Computed values

ZrN (Fm-3m), in tension along [210], other stresses relaxed by DFT-r2SCAN => length of the most stretched Zr–N bond at 0% tensile strain 2.293 angstrom, length of the most stretched Zr–N bond at 1% tensile strain 2.307 angstrom, length of the most stretched Zr–N bond at 2.5% tensile strain 2.329 angstrom, length of the most stretched Zr–N bond at 5% tensile strain 2.368 angstrom, length of the most stretched Zr–N bond at 7.5% tensile strain 2.410 angstrom, length of the most stretched Zr–N bond at 10% tensile strain 2.455 angstrom